{"formula": "cubic copper", "sg": "Fm-3m, No. 225", "case": "pair of Mn atoms, each substituting for Cu,, 108 atoms in the defect-free supercell", "xc": "PBEsol on rescaled r2SCAN geometries", "remark": "not checked against measurements; only an order of magnitude, with no vibrational entropy", "log10 of the equilibrium pairing constant (the pairs' concentration over the product of the lone atoms', all per host atom, in dilute solution at 100 °C)": 2.2, "log10 of the equilibrium pairing constant (the pairs' concentration over the product of the lone atoms', all per host atom, in dilute solution at 400 °C)": 1.8}
{"formula": "hexagonal ruthenium", "sg": "P6_3/mmc, No. 194", "case": "Mo_Ru-O_i pair, 96 atoms in the defect-free supercell", "xc": "PBEsol on rescaled r2SCAN geometries", "remark": "not checked against measurements; only an order of magnitude, with no vibrational entropy", "log10 of the equilibrium pairing constant (the pairs' concentration over the product of the lone atoms', all per host atom, in dilute solution at 100 °C)": 7.0, "log10 of the equilibrium pairing constant (the pairs' concentration over the product of the lone atoms', all per host atom, in dilute solution at 400 °C)": 4.1}